First-principles data

Task: estimate the r2SCAN+rVV10 result for tetragonal MnPt2AsF3 [No. 129] (remark: the magnetic order is undecided).
Answer: maximum local moment m_max 3.93 μ_B, magnetization 0.46 T, absolute value of the spin polarization at EF 16 % and magnetic energy difference ΔE = E_other − EFM (lowest-energy other order) 0.0 meV per magnetic atom

Measurements on La2O3 (P-3m1) find a band gap of 6.0 eV.
Q: What does HSE06 hybrid DFT give for rhombohedral La2O3 (lanthanum oxide) [No. 167]?
A: The theoretical band-gap energy is 5.16 eV.

Task: estimate the r2SCAN meta-GGA result for Sc2Ga3N5 [P2/m].
Answer: net magnetic moment μ 0.00 μB per atom

Task: estimate the r2SCAN meta-GGA result for tetragonal SrLaGe3 [No. 122].
Answer: ΔHf -0.74 eV/atom

Q: What does r2SCAN meta-GGA give for a (001)-oriented surface of triclinic KCo3Ru4O12 [No. 2]?
A: The surface formation energy is 0.39 J/m².

Task: estimate the r2SCAN meta-GGA result for monoclinic Fe2Ga3Al5 [No. 4].
Answer: density ρ 4.72 g/cm³, ΔE vs. competing phases 43 meV per atom, atomisation energy per atom 3.70 eV/atom and total density of states (TDOS) at EF 0.12 per eV per atom

Q: What does r2SCAN meta-GGA give for HfCrSn2 [I4/mmm]?
A: The net magnetic moment μ is 0.00 μB per atom.

Q: What does r2SCAN meta-GGA give for trigonal Ag2MgO2 [No. 164]?
A: The net magnetic moment μ is 0.00 μB per atom.

Q: What does DFT-LDA give for Co6Ni3In14 [C222]?
A: The density ρ is 8.92 g/cm³, the ΔE vs. competing phases is 98 meV per atom and the total density of states (TDOS) at EF is 0.96 per eV per atom.

Task: estimate the r2SCAN+rVV10 result for Ag2Bi4Se7 [R-3m].
Answer: net magnetic moment μ 0.00 μB per atom

Q: What does r2SCAN+DMFT at 600 K with a fixed double counting, paramagnetic give for La2FeGa6 [Fm-3m] (double counting: fixed, bands: r2scan, kelvin: 600)?
A: The DMFT gap in the paramagnetic phase is 0.0 eV, the largest long-lived local moment along one axis in paramagnetic DMFT is 1.26 μ_B and the largest DMFT instantaneous local moment m_inst along the spin quantisation axis is 2.05 μ_B.

Task: estimate the r2SCAN meta-GGA result for cubic MgZr2O2N2 [No. 216].
Answer: bulk modulus K 158 GPa